First-principles data

Compound & Symmetry & System & Functional & Remark & Result \\
\hline
triply charged cation [Bi(C$_2$H$_6$NO)(C$_2$H$_8$NO)(H$_2$O)$_4$]³⁺ in water & - & pentagonal bipyramidal, singlet, ligand bound by 1 alcohol O, 1 alcohol OH and 1 amine N, protonated at amine N and coordinated alcohol O; ligand, in any protonation state: ethanolamine & B3LYP-D4/C-PCM with 12 explicit outer waters & - & average bismuth–alcohol O bond length 2.219 Å; average Bi–N(amine) bond length 2.399 Å; mean Bi–OH bond length (ligand alcohol OH) 2.790 Å; average Bi–O distance to the coordinated water molecules 2.572 Å; number of H-bonds donated by the solute to the outer waters 10; number of HOH···solute hydrogen bonds from the outer waters 4 \\
atomic H adsorbed on Al/Rh-terminated RhAl(110) precovered with 4.9 I per nm² & - & 1.01 nm² cell & RPBE//rev-vdW-DF2 & the same calculation in rev-vdW-DF2 missed its lab check on clean surfaces & formation energy relative to H$_2$(g) -0.20 eV; shift in adsorption energy vs. the clean surface (positive if weaker) 0.16 eV \\
surface reaction SiH$_3$CH$_3$* → CH$_3$* + SiH$_3$* over Si-terminated C54-phase TiSi$_2$(111) pre-covered by 4.4 adsorbed CH$_3$CH(CH$_3$)O per square nanometre & - & cell cross-section 1.36 nm^2 & harmonic transition-state theory on optB88-vdW//rev-vdW-DF2 & the same calculation in rev-vdW-DF2 missed its lab check on clean surfaces' barriers; the surface itself rearranges; the layer rearranges into a higher form than its reference, and a lower one may exist; an adsorbed state may be short-lived; the layer has a lower arrangement that the search missed; counts from the reactant's rearranged layer; the top may be too high, as its layer is in a higher form than the reactant's; the search may have missed a lower arrangement of the layer & log10 of the reverse rate constant in s⁻¹ at 300 °C, per site at unit coverages 3.7 \\
O$_4$SiZr & I4$_1$/amd, no. 141 & $\mathrm{Vac_{Si}}$, total magnetization (μB): 1 for q = -3, 0 for q = -4 & r²SCAN & one charge is never the lowest (negative U); such energies were too low in their lab check & vertical photoluminescence energy for electron capture at charge -3 1.75 eV; vertical photoionization energy for electron emission from charge state -4 4.24 eV; vertical luminescence energy for valence-band hole capture, initial defect charge -4 1.00 eV; vertical valence-band-to-defect transition energy, initial charge -3 3.48 eV \\
H_i near the Si$_3$N$_4$/GaN interface, both polar faces of GaN & - & in GaN, 2.3 Å from the Ga-face GaN(0001)/Si$_3$N$_4$ interface (no. 1), bonded to 1 N for q = +1 and 2 Ga for q = -1 & HSE & one site in one model & total spin magnetization in charge state 0 1 μ_B; H–Ga bond length, the shortest bond of the H atom, in charge state 0 1.949 Å; IAO partial charge on H (charge state 0) 0.05 e; highest Hirshfeld atomic spin density, on H, q = 0 0.35 μ_B \\
Si(001)-2×1 surface without adsorbates & - & band of the symmetric Ge-H stretch of GeH2 bonded to two Ge (one mode per cell) at the reacting site after the step Ge2H6(g) → Ge2H5* + H* (at the two atoms of one dimer (bare Ge and bare Ge)), supercell cross-section 2.4 nm² & rev-vdW-DF2 & the product may have lower forms & harmonic frequency 2007 cm-1 \\
the gas-phase dissociative electron attachment e⁻ + MnCp(C2H4)(CO)2 → Mn(C2H4)(CO)2 + Cp⁻ & - & - & B2GP-PLYP-D3(BJ)//ωB97X-D3(BJ) & not checked against measurements; the double hybrid and the other functionals disagree; spin-contaminated & reaction threshold energy from thermochemistry at 0 K 3.32 eV \\
Bi grain-boundary diffusion in the Σ = 11 (113)[1$\bar{1}$0] symmetric tilt GB of FCC Rh & - & - & RPBE & the same calculation in r2SCAN missed its lab check & Q along [1$\bar{1}$0] (formation + migration) 2.12 eV; Q along [33$\bar{2}$] (formation + migration) 2.73 eV; activation energy in the easiest direction minus the bulk value -0.81 eV; segregation-corrected activation energy difference, Q$_{gb}$ + E$_{seg}$ − Q$_{bulk}$ (easiest direction) -1.30 eV \\
α-cristobalite SiO2(101) with 4.9 single silanols per nm² & - & reaction O-ZnMe* + O3 → O-Zn(OOOMe)* (oxidant's insertion; following O-H* + ZnMe2 → O-ZnMe* + CH4; the grafted Zn is bonded to one O of the surface), 1.63 nm² cell & RPBE//r2SCAN+rVV10 & not checked against measurements; a spin crossing wasn't calculated; one determinant describes ozone poorly & apparent activation energy (TS relative to the separated reactants) 0.19 eV; activation energy of the reverse reaction 1.81 eV \\
polar o-Hf$_{0.5}$Zr$_{0.5}$O$_2$ with 3.12% of the cations replaced by Sr and 1.56% of the O sites left vacant as compensation & - & (111) film under -2% biaxial strain, one quasirandom Zr$_{16}$Hf$_{15}$SrO$_{63}$ supercell, lowest of the unconstrained polarization-reversal paths found, 32 f.u. reversed & GGA-PBEsol & not checked against measurements & ferroelectric switching barrier 26.9 meV per formula unit \\
the reaction Ru(C2H5)Cp(CO)2* → Ru(cyclo[CCHCHCHCH])(C2H5)(CO)2* + H* on Ru(0001) precovered with 7.5 NH per nm² & - & 1.59 nm² cell & r2SCAN+rVV10//rev-vdW-DF2 & the same calculation in rev-vdW-DF2 missed its lab check on clean surfaces' barriers; the layer has a lower arrangement that the search missed & barrier height from the adsorbed reactant to the transition state 0.44 eV; transition-state energy referenced to the vapour-phase reactant -2.09 eV; transition-state energy relative to that on the clean surface, both referenced to the gas phase 1.08 eV \\
Ru atom dissolved interstitially in amorphous Y$_2$Si$_2$O$_7$ & - & E$_F$ at midgap & PBEsol on r2SCAN geometries & not checked against measurements; a learned potential made the glass & stable charge state q 2 e \\
wurtzite AlN & P63mc & Sc on Al's site next to a vacancy of N, charge -2, spin 1/2, about C1 symmetry, nucleus: Al with 3 N at 1.95 to 1.97 Å, 2.81 Å from the atom with the most spin & DD-PBE0 on HSE06 geometries & - & e²qQ/h of ²⁷Al -8.33 MHz; spin density integrated over the atom's Voronoi cell 0.125 electrons \\
clean (111) surface of copper & - & O atom (in C4CoO4; bonded to C; O-C 1.16 Å; one of 6 alike) of reacted Co2(CO)8 (split into 2 × C4CoO4 (on Cu)), surface coverage 1.14 nm⁻² & PBEsol ΔSCF on r2SCAN+rVV10 geometries & its lab check passed, but had no case like this; other products may be lower & O 1s BE (vs. E$_F$, one-point calibration to experiment) 531.90 eV \\
bare (0001) β-Si$_3$N$_4$ & - & surface Si atom (bonded to 3 N, and to C of the adsorbate; 0.2 Å below the adsorbate-free surface's top heavy atom) beside reacted SiHMe3 (split into C2H7Si (on N and Si) and CH3 (on Si)), surface coverage 0.67 nm⁻² & r2SCAN on r2SCAN+rVV10 geometries & the surface is metastable, as it has a lower form; other products may be lower & ground-state q$_{Bader}$(Si) 2.99 e; Bader charge on core-ionised Si, counting the hole's positive charge 2.61 e \\
Ti substituting for Co at the coincidence interface of Si-terminated CoSi2(111) with Ru(0001) & - & one solute atom per 0.86 nm², matched at 7:13 surface cells, rotated by 5.2°, Ru strained by 2% and 2% & GGA-PBEsol & the same calculation in r2SCAN missed its lab check; an idealized interface, with no sites tried inside the Ru; the conductor would break within itself first & Rice-Wang change in cleavage work per impurity atom (negative when embrittling), impurity left on the CoSi$_2$ side of the cleaved interface 0.85 eV \\
gas-phase abstraction Co(EtCp)2 + CH3 → Co(cyclo[C(CH2CH2)CHCHCHCH])(EtCp) + CH4 & - & - & ωB97X-D3(BJ) & - & C-H bond length in the second product (bond formed by the reaction) 1.10 Å; second-product Mayer bond order for the newly created C–H bond 1.00; Hirshfeld charge on C in the second product -0.17 e \\
aqueous-phase oxidative attack of H$_2$O$_2$ on the Ge–Ge bond of a Ge(OH)$_2$F-GeH$_3$ cluster representing germanium & - & with 3 extra water molecules treated explicitly, 1 mol L⁻¹ etchant, oxidation via a multistep mechanism & PBE0-D3(BJ)/SMD//B3LYP-D4 & this method missed its lab check; in ωB97M-V/SMD it lies below a neighboring minimum, so is no barrier from that side & G$_{rel}$ of the Ge–O bond-forming, H-transfer transition state TS1 (25 °C, zero at separated reactants) 44.9 kJ/mol \\
wz-GaN:Mg,Sn with 4.17% Mg and 4.17% Sn as percentages of all cation sites & - & zero stress, single Ga$_{44}$Mg$_2$Sn$_2$N$_{48}$ SQS, lowest-energy unconstrained switching path found, 48 f.u. reversed & LDA & not checked against measurements & ferroelectric switching barrier 114.1 meV per formula unit \\
gaseous Co(PF3)2 & - & name: bis(trifluorophosphine)cobalt & binary-encounter-Bethe (BEB) theory on G0W0 levels//ωB97X-D3(BJ) & not checked against measurements & total cross section for ionization by electron impact at 8 eV 0.0569 Å²; total cross section for ionization by electron impact at 10 eV 0.524 Å²; total cross section for ionization by electron impact at 12 eV 1.06 Å²; total cross section for ionization by electron impact at 15 eV 1.91 Å²; total cross section for ionization by electron impact at 20 eV 4.03 Å²; total cross section for ionization by electron impact at 30 eV 8.72 Å² \\
monoclinic HfO2 & P21/c & Sn on Hf's site next to interstitial Li, net spin 1 μB at charge 0 and 0 μB at charge -1, in a metastable form at charge 0 & r²SCAN & one charge is never the lowest (negative U); this method missed its lab check & acceptor ionization energy (1−/0) 3.31 eV; (1−/0) level's depth below the conduction band minimum 1.27 eV \\
hydroxylated wurtzite ZnO(0001), with 5.6 bridging OH per nm² & - & reaction O-ZnEt* + H2O2 → O-Zn(OEt)* + H2O (oxidant's insertion; following O-H* + ZnEt2 → O-ZnEt* + C2H6; the grafted Zn is bonded to one O and one OH of the surface), 1.08 nm² cell & r2SCAN+rVV10 & not checked against measurements; other bonds change too; the polar slab has an unscreened field & energy of reaction between isolated reactants and isolated products -3.79 eV; reaction energy from separated reactants to adsorbed products, before desorption -5.09 eV; ΔE$_{des}$ of the gaseous product 1.30 eV \\
CH$_3$O adsorbed on the Mo(110) surface with 2.3 preadsorbed EtCp ligands per nm² & - & cell cross-section 1.75 nm^2 & rev-vdW-DF2 & this method missed its lab check on clean surfaces & reaction energy to form it from the gases CH$_4$, H$_2$O and H$_2$ -0.08 eV \\
monoclinic ZrO$_2$($\bar{1}$11), initially bare, with O replaced by 2 Cl at 5.3 per nm² & - & recoil ejection of ZrCl3 from the surface, ZrCl$_3$ given 2.031 eV along the outward surface normal as one unit, bound by 3 Zr-Cl bonds, Zr 1.59 Å beneath the top atom, 1.33 nm² cell, T = 0 K, one MD run, leaving fragment counted as the kicked atoms and any ligands that stayed on them, without those that detached & r2SCAN molecular dynamics & may be off, as the trajectory didn't conserve energy well & perpendicular kinetic energy of the ejecting fragment, t = 38.04 fs 1.40 eV; perpendicular kinetic energy of the ejecting fragment, t = 98.04 fs 0.28 eV; perpendicular kinetic energy of the ejecting fragment, t = 257.04 fs 0.11 eV; perpendicular kinetic energy of the ejecting fragment, t = 410.03 fs 0.10 eV \\